Vanadium replacing Si in 3C-silicon carbide (#216) (3C polytype, charge -1, spin 1, about Td symmetry, nucleus: C with 4 Si at 1.87 to 1.89 Å, 4.78 Å from the atom with the most spin, mean of 12 alike) was studied in PBEsol on HSE06 geometries (remark: not a gapped ground state in this method), where its isotropic ¹³C hyperfine coupling constant equals 3.82 MHz, its b(¹³C) (where A∥ = a + 2b) equals 0.06 MHz and its local spin population from Voronoi analysis equals 0.002 electrons.
Within PBEsol on HSE06 geometries, a N–Sn defect pair (N_C–Sn_C) in C (carbon) (#227) (charge 0, spin 1/2, about Cs symmetry, nucleus: C with 4 C at 1.49 to 1.56 Å, 1.49 Å from the atom with the most spin, mean of 2 alike) is found to have an isotropic ¹³C hyperfine coupling constant of -17.9 MHz, a b(¹³C) (where A∥ = a + 2b) of 1.31 MHz and a local spin population from Voronoi analysis of 0.008 electrons.